- Hf$_2$ZrTiO$_8$ (I$\bar{4}$, tetragonal), neutral $\mathrm{Ti_{i}}$, 24-atom supercell, referenced to the pure elements: PBE (remark: doubtful: it includes the strain energy of another functional's geometry) formation energy 2.0 eV
- ZrTa$_2$ (I4/mmm, tetragonal), (100) face, t$_{film}$ = 8.4 Å: LDA WF 3.7 eV
- LiInF$_4$ (Pbcn, orthorhombic), (010) face, t$_{film}$ = 5.9 Å: PBEsol+D3 ionization potential (IP) 9.1 eV
- InScN$_2$ (Pmmn, orthorhombic): PET-MAD-S 1.6 (machine-learned potential) VRH shear modulus G 117.2 GPa, Hill-averaged Young's modulus 292.2 GPa, ω$_{max}$(Γ) of the simulation cell 593.9 1/cm, Poisson's ratio (Voigt–Reuss–Hill average) 0.247, longitudinal wave velocity of the polycrystalline aggregate 7.304 km/s, S-wave velocity of the polycrystalline material 4.234 km/s
- LiCuAgTeS$_3$I (P1, triclinic): PBE cell volume per atom 25 Å^3/atom
- Ta$_2$NbW$_3$ (Pm, monoclinic): PBE cell volume per atom 17 Å^3/atom
- Sc2CSe (R-3m), (11-20) surface, 5.3 Å film: PBE specific surface energy 1.6 J/m^2
- W2NiAl5 (P4/mmm), neutral W vacancy (next to 12 Al), 32-atom cell: PBEsol (remark: doubtful) density of states N(E) averaged over approximately E$_F$ ± 0.4 eV 0.401 states/eV per atom, total spin moment m$_s$ of the cell 0.005 μB